Q: What does r2SCAN+rVV10 give for OH-bearing a-Al2O3 + 7.2 HCl(ads)/nm² in a rearranged geometry (1.11 nm² surface cell) (remark: a rebuilt layer, which a real surface needn't reach; from a provisional projection; one patch of a glass that a learned potential made)?
A: The avg. ICOHP(Al–O) before modification (intact back bonds, lifted surface Al bound to 3 added Cl) is -5.55 eV and the mean ICOHP of unbroken Al–O backbonds after surface modification (lifted surface Al bound to 3 added Cl) is -5.38 eV.

Task: estimate the r2SCAN+rVV10 result for α-quartz SiO2(0001), 9.7 geminal silanols/nm², after 0.7 OH/nm² were exchanged for F (1.44 nm² surface cell) (remark: from a provisional projection).
Answer: initial-state average ICOHP of the back bonds to O left unbroken, for surface Si that gains 1 added F neighbors -8.92 eV and avg. ICOHP (Si–O back bonds, intact), after modification, surface Si bound to 1 added F -9.12 eV

Task: estimate the r2SCAN+rVV10 result for the clean amorphous InGaZnO4 surface after O-to-S exchange at 12.0 sites per nm² (1.16 nm² surface cell) (remark: a rebuilt layer, which a real surface needn't reach; from a provisional projection; one patch of a glass that a learned potential made; the slab may be too thin).
Answer: initial-state average ICOHP of the back bonds to O left unbroken, for surface In that gains 1 added S neighbors -3.79 eV and avg. ICOHP (In–O back bonds, intact), after modification, surface In bound to 1 added S -3.82 eV

Task: estimate the r2SCAN+rVV10 result for amorphous HfO2 with 6.7 OH per nm², after replacing 3.3 OH per nm² by Cl (1.20 nm² cell) (remark: a rebuilt layer, which a real surface needn't reach; from a provisional projection; one patch of a glass that a learned potential made).
Answer: initial-state average ICOHP of the back bonds to O left unbroken, for surface Hf that gains 1 added Cl neighbors -4.40 eV and avg. ICOHP (Hf–O back bonds, intact), after modification, surface Hf bound to 1 added Cl -4.40 eV